DFT results

GGA-PBEsol run on trigonal PbTiAs2O8 [P-3], constrained to the BaTiAs2O8 lattice finished: nearest-neighbor distance averaged over all atoms = 1.834 Å, average of the 12 shortest interatomic distances from the Pb site = 2.995 Å
r²SCAN+D3(BJ) run on β-krypton(II) fluoride [P42/mnm], at p = 8 GPa (remark: without LO-TO splitting) finished: ω_max(Γ) = 557 cm⁻¹